Computed values

Q: What does HSE06 give for SnSi2Ge3 (space group C2/m)?
A: The calculated band-gap energy is 0.45 eV.

Task: estimate the TPSS result for a freestanding sheet of lead carbodiimide (space group Pnma) (2L).
Answer: ionisation energy 4.41 eV

Q: What does PBEsol give for the Tl2Ag2USe4(010) surface (space group C2/m) (t_film = 4.2 Å)?
A: The ionisation energy is 4.69 eV.

Task: estimate the HSE06 result for neutral Ir(Zn) (site 3 of 4) in Zn6CuIr (space group Pmm2) (pure-element reservoirs, 32-atom supercell) (remark: doubtful: it includes the strain energy of another functional's geometry).
Answer: formation enthalpy 0.11 eV

Task: estimate the SevenNet-l3i5+D3(BJ) (machine-learned potential) result for K2RbTlCd2Si2S8 (space group P222) (remark: doubtful: the cell and its end members may not have kept one structure).
Answer: alloy formation enthalpy from the I222 parent compounds KTlCdSiS4 and KRbCdSiS4 0.405 meV per atom

Task: estimate the PBEsol result for a slab model of the (10-10) surface of In2La6Sb (about 8 Å thick, orientation given in the ordered crystal's axes, with gallium in place of the outermost indium).
Answer: WF 2.98 eV

Task: estimate the PBEsol result for TiGe (space group Cmcm).
Answer: average DOS within approximately ±0.2 eV of the Fermi level 0.468 states/eV per atom and average Fermi velocity 2.810 10⁵ m/s

Task: estimate the PBEsol result for the RuSr2KO5(010) surface (space group Immm) (t_film = 9.1 Å) (remark: not the ground state).
Answer: average DOS within approximately ±0.2 eV of the Fermi level 0.469 states/eV per atom, spin polarization P close to the Fermi level 18.44 % and largest single-site spin moment (m_max) 0.860 Bohr magnetons

Task: estimate the HSEsol result for the (11-20) surface of wurtzite MgS (space group P63mc) (6.0 Å film).
Answer: ionisation energy 6.88 eV

Task: estimate the r2SCAN result for the AuBa2O2I(11-20) surface (space group R-3m) (t_film = 6.5 Å).
Answer: surface energy γ 0.47 J/m2

Q: What does r2SCAN give for the NaICl2(10-10) surface (space group P6_3/mmc) (t_film = 7.6 Å)?
A: The EA is 4.62 eV.

Q: What does PET-OMat-S (machine-learned potential) give for neutral Co(Pt) (next to 8 Ni and 4 Pt) in Ni2Pt2Co3Fe3 (space group P4mm) (pure-element reservoirs, 40-atom supercell)?
A: The formation enthalpy is 0.40 eV.